- LaCu5In7 (No. 44): r2SCAN meta-GGA interband ε2 at 3 eV 15, interband ε2 at 5 eV 5.5